formula	space group	system	method	remark	²⁹Si isotropic hf coupling (Axx + Ayy + Azz)/3 [MHz]	²⁹Si anisotropic hyperfine parameter b (with A∥ = a + 2b) [MHz]
elemental silicon (Si)	-	Ge–Cr defect pair (Ge_{Si}–Crᵢ), charge +1, spin 5/2, about C2v symmetry, nucleus: Si with 4 Si at 2.35 to 2.42 Å and 1 Cr at 2.74 Å, 2.74 Å from the atom with the most spin	r2SCAN on HSE06 geometries	the isotropic part lacks core polarization	2.14	-1.67
β-Si3N4	P63/m	Mn on Si's site, charge 0, spin 3/2, about Cs symmetry, nucleus: Si with 4 N at 1.72 to 1.74 Å, 3.07 Å from the atom with the most spin	r2SCAN on HSE06 geometries	the isotropic part lacks core polarization	-3.04	-0.61
4H-carborundum	-	interstitial W atom (Wᵢ), 4H polytype, charge +3, spin 1/2, about Cs symmetry, nucleus: Si with 3 C at 1.75 to 1.91 Å and 1 W at 2.25 Å, 2.25 Å from the atom with the most spin	HSE06	the isotropic part lacks core polarization	7.34	0.94
alpha-quartz silicon(IV) oxide	-	B–Ge defect pair (B_{Si}–Ge_{Si}), charge 0, spin 1/2, about C1 symmetry, nucleus: Si with 4 O at 1.61 to 1.62 Å, 3.92 Å from the atom with the most spin	r2SCAN on HSE06 geometries	the isotropic part lacks core polarization	1.03	-0.24
zinc blende Si₀.₅Ge₀.₅	F4̄3m, cubic	native Ge interstitial (Geᵢ), an ordered alloy, charge +1, spin 1/2, about Cs symmetry, nucleus: Si with 4 Ge at 2.40 to 2.41 Å, 4.58 Å from the atom with the most spin, mean of 2 alike	r2SCAN on HSE06 geometries	this charge is never the stable one; the isotropic part lacks core polarization	-63.3	-2.48
sinoite (disilicon dinitride oxide)	-	F–vacancy defect pair (F_{O}–V_{N}), charge +1, spin 1/2, about C1 symmetry, nucleus: Si with 1 O at 1.60 Å and 2 N at 1.70 to 1.73 Å, 3.2 Å from the atom with the most spin	HSE06	this charge is never the stable one; the isotropic part lacks core polarization	-353	-28.6
InGaZnO4	P2/m	N on O's site next to Si on Ga's site, Ga and Zn ordered in rows, charge +1, spin 1/2, on the O site with 2 Ga and 2 Zn at a mean 2.03 Å, about C1 symmetry, nucleus: Si with 3 O at 1.64 to 1.69 Å and 1 N at 1.76 Å, part of the defect, 1.76 Å from the atom with the most spin	DD-PBE0 on HSE06 geometries	the isotropic part lacks core polarization	35.1	-0.53